Simulation summary

compound & system & method & remark & reaction energy without zero-point or thermal corrections [eV] & Gibbs reaction energy at 200 °C, all gases at 1 bar each [eV] & Gibbs reaction energy at 300 °C, all gases at 1 bar each [eV] & Gibbs reaction energy at 400 °C, all gases at 1 bar each [eV] \\
\hline
the reaction MoOCl3(g) + 8/3 SiH(CH3)3(g) → Mo(s) + 7/3 SiCl(CH3)3(g) + 1/3 SiCl2(g) + CO(g) + 17/6 H2(g) & - & RPBE//rev-vdW-DF2 & this method missed its lab check, putting depositions too far uphill & 0.92 & -0.88 & -1.18 & -1.48 \\
reaction 17/4 IrSi(s) + Ir(Me-amd)(CO)2(g) → 7/4 Ir3Si(s) + 1/2 Si3N4(s) + SiO2(s) + 15/4 C(s) + 9/4 CH4(g) & Me-amd: N,N'-dimethylacetamidinate & rev-vdW-DF2 & this method missed its lab check, putting depositions too far uphill & -8.65 & -8.55 & -8.51 & -8.45 \\
reaction Ru(tmm)(CO)3(g) + 1/4 chd(g) → Ru(s) + 2/3 C6H6(g) + CH3CCH(g) + 3/2 CO2(g) & chd: 1,3-cyclohexadiene, tmm: trimethylenemethane & rev-vdW-DF2 & this method missed its lab check, putting depositions too far uphill & 0.14 & -1.13 & -1.38 & -1.62 \\
the reaction TaCp(CO)4(g) + 2 SiH3CH3(g) → TaSi2(s) + 7/3 CH3CCH(g) + 4 CO(g) + 23/6 H2(g) & - & optB88-vdW//rev-vdW-DF2 & this method missed its lab check, putting depositions too far uphill & 7.28 & 2.01 & 1.03 & 0.06 \\
reaction 7 Al(CH3CH(CH2)CH3)3(g) + Ti(CH3)2Cp2(g) → Al3Ti(s) + 2 Al(CH3CH(CH2)CH3)2(CH3)(g) + 2 AlCp(g) + 17 CH3C(CH2)CH3(g) + 17/2 H2(g) & - & optB88-vdW//rev-vdW-DF2 & this method missed its lab check, putting depositions too far uphill & 14.16 & -3.86 & -7.07 & -10.28 \\
the reaction 31/2 [NiCl2]2(g) + 55/4 SiH4(g) → Ni31Si12(s) + 7/4 SiCl4(g) + 55 HCl(g) & - & optB88-vdW//rev-vdW-DF2 & this method missed its lab check, putting depositions too far uphill & -49.21 & -60.73 & -63.02 & -65.36 \\
reaction MoH2Cp2(g) + 2 SiH3N(CH3)2(g) → MoSi2(s) + 2 CH3NCH2(g) + 5 C2H2(g) + 5 H2(g) & - & optB88-vdW//rev-vdW-DF2 & this method missed its lab check, putting depositions too far uphill & 11.94 & 4.81 & 3.52 & 2.22 \\
reaction Ir(cod)Cp(g) → Ir(s) + 35/4 C(s) + 17/4 CH4(g) & cod: 1,5-cyclooctadiene & rev-vdW-DF2 & this method missed its lab check, putting depositions too far uphill & -5.72 & -8.02 & -8.45 & -8.87 \\
reaction TiBr4(g) + 3/2 NH3(g) → TiN(s) + 1/4 NHNH(g) + 4 HBr(g) & - & rev-vdW-DF2 & this method missed its lab check, putting depositions too far uphill & 2.72 & 1.32 & 1.12 & 0.92 \\
reaction Ir(C2H4)2Cp(g) + 25/2 O3(g) → Ir(s) + 2 C2H4(g) + 5 CO2(g) + 25/2 O2(g) + 5/2 H2O(g) & - & RPBE//rev-vdW-DF2 & this method missed its lab check, putting depositions too far uphill & -44.75 & -50.55 & -51.79 & -53.00 \\
the reaction 1/2 [RhCl(PF3)2]2(g) + 3/2 SiH2Cl2(g) → RhSi(s) + 2 PF3(g) + 1/2 SiCl2(g) + 3 HCl(g) & - & rev-vdW-DF2 & this method missed its lab check, putting depositions too far uphill & 1.54 & -1.08 & -1.58 & -2.07 \\
reaction 33/2 Mo(s) + MoHCp(CO)3(g) → 8 Mo2C(s) + 3/2 MoO2(s) + 3 H2(g) & - & optB88-vdW//rev-vdW-DF2 & this method missed its lab check, putting depositions too far uphill & -9.63 & -10.77 & -10.84 & -10.93 \\